According to r²SCAN+rVV10, amorphous SiB₀.₁₂₄ (2.244 g/cc) (remark: a learned potential made the glass; this method failed its lab check; its conductivities tend to be low) has an Allen–Feldman thermal conductivity κAF at T = 100 K of 0.459 W/m·K, an Allen–Feldman thermal conductivity κAF at T = 150 K of 0.605 W/m·K, an Allen–Feldman thermal conductivity κAF at T = 200 K of 0.687 W/m·K, an Allen–Feldman thermal conductivity κAF at T = 250 K of 0.735 W/m·K, an Allen–Feldman thermal conductivity κAF at T = 400 K of 0.797 W/m·K and an Allen–Feldman thermal conductivity κAF at T = 500 K of 0.814 W/m·K.